Simulation summary

optB86b-vdW predicts that rhombohedral Sn₃As₂ (space group R3̄m, no. 166) has a ρ_calc of 6.52 g/cm3, a ΔE vs. competing phases of 9 meV/atom and a DOS(E_F) of 0.31 per eV per atom.
r2SCAN meta-GGA predicts that Pt7Al3O6 (space group P-3m1) has a ρ_calc of 13.59 g/cm3, a ΔE vs. competing phases of 28 meV/atom and a DOS(E_F) of 0.50 per eV per atom.
r2SCAN+rVV10 gives triclinic Li₂Cu₈B₁₉C₂₂N₁₉I₁₀ (space group P1, no. 1) a ρ_calc of 3.76 g/cm3, a ΔE vs. competing phases of 44 meV/atom and an E_coh per atom of 6.12 eV per atom.
r2SCAN meta-GGA predicts that trigonal Rb₂Mo₃O₉(TeO₃) (space group P31c, no. 159) has a ρ_calc of 4.55 g/cm3, a ΔE vs. competing phases of -3 meV/atom and an E_coh per atom of 5.06 eV per atom.